First-principles data

DFT (r2SCAN) predicts that hexagonal BaBr2 [P-62m] (+3% strain along [1-100], no Poisson relaxation) has a static dielectric constant of 13.3.